DFT results

- Al(C2H5)2(EtCp) adsorbed on Al/Ru-terminated RuAl(110): optB88-vdW//rev-vdW-DF2 (remark: the same calculation in rev-vdW-DF2 missed its lab check; an adsorbate's ring lies on the surface, and has nearly left its metal) adsorption energy (negative if bound) -3.07 eV, formation energy (against Al(s), CH4(g) and H2(g)) 6.43 eV
- isolated Co adatom on a pseudomorphic Ru monolayer on Ir(111): transition-state theory on r²SCAN+rVV10 (remark: not checked against measurements; the program warned about an electronic state; the added element's arrangement is assumed) rate per path of hopping in the easiest direction (25 °C) 1.5e+08 s⁻¹, rate per path of hopping in the easiest direction (100 °C) 1.1e+09 s⁻¹, rate per path of hopping in the easiest direction (250 °C) 1.1e+10 s⁻¹, rate per path of hopping in the easiest direction (400 °C) 3.9e+10 s⁻¹
- cubic ordered AlSb0.75As0.25 in P-43m, #215, As-site Ge, an ordered alloy: r²SCAN+rVV10 with HSE06 band edges + a hydrogenic model with r²SCAN's band mass (remark: spin-orbit coupling matters here, and is left out; this method missed its lab check) transition level above valence band (0/-1) 0.06 eV, transition level below conduction band (0/-1) 1.36 eV
- [B(C2H4NO2)(C2H5NO2)(OH)2] in aqueous solution, tetrahedral, singlet, ligand bound by 1 amine N and 1 carboxyl O, protonated at amine N; ligand, in any protonation state: glycinate: ωB97M-V/SMD//B3LYP-D4 with no outer waters Wiberg bond order from B to the ligand's carboxyl O 0.62, Wiberg bond order from B to the ligand's amine N 0.61, lowest Wiberg bond order from B to hydroxide 0.89, highest Wiberg bond order from B to hydroxide 0.90
- Q³ α-cristobalite SiO2(101) surface (4.9 SiOH nm⁻²), band of the bend of CH bonded to two C and Hf (the 6th highest in wavenumber of 6 such; 3 modes per cell) at the reacting site before the step O-Hf(C5H5)(NMe2)(OH)* + H2O → O-Hf(C5H5)(OH)2* + HNMe2 (earlier: HfCp(NMe2)3 binds at O-H and loses NMe2 as HNMe2, then H2O replaces the grafted group's NMe2 with OH, releasing HNMe2), 1.6 nm² cell: DFT (PBEsol) (remark: such values missed their lab check in r2SCAN+rVV10) harmonic wavenumber (intensity-weighted mean) 793 cm-1
- pristine AlN (10-10) facet, O atom (bonded to C, and to Al of the surface; O-C 1.30 Å, O-surface Al 1.90 Å) of intact adsorbed CoCp(CO)2, coverage 1.08 per nm²: HSE06 ΔSCF on r²SCAN+rVV10 geometries (remark: not checked against measurements) core-level O 1s binding-energy shift (relative to O bonded to C in gaseous CoCp(CO)2) -2.06 eV
- P on C's site with added H near the interface of SiO2 on the polar faces of 4H-SiC, 3.8 Å into the 4H-SiC from interface 1, the Si face, (0001), of 4H-SiC against SiO2: hybrid DFT (HSE06) (remark: one site in one model; the passivant doesn't stay bonded at the defect) net spin moment (charge state 0) 0.00 μB
- half-monolayer O on Mo(110), (2×1) structure with O in threefold-coordinated hollow sites, one impact of a neutral 35 eV Ar atom, incident along the normal, aimed at a point 0.1 Å from the highest atom, which is O, on a line that passes 0.10 Å from O 1.1 Å above the top and 1.65 Å from Mo at the top, slab at 0 K: r²SCAN molecular dynamics (remark: one trajectory, not a mean) kinetic energy of the atoms that stay (at the run's end, after 351 fs) 7.85 eV, gain in potential energy (at the run's end, after 351 fs) 15.02 eV, energy carried off by the damping that stands for the surrounding solid (at the run's end, after 351 fs) 9.73 eV